A (11-20)-oriented surface of HfNbN₂ [P-3m1] (4.5 Å slab) was studied in GGA-PBE, where its WF equals 3.4 eV.
Al₂B₂N₃P [Cm] was studied in PET-MAD-S 1.6 (machine-learned potential), where its V/N equals 11 Å³ per atom.
Within LDA, a (11-20)-oriented surface of AlNbN₂ [R-3m] (4.3 Å slab) is found to have a surface energy γ of 3.2 J m-2.
Within r²SCAN, a neutral Cd vacancy in CdZnTe2 [R3m] (28-atom cell, from the pure elements) is found to have a formation enthalpy of 2.6 eV.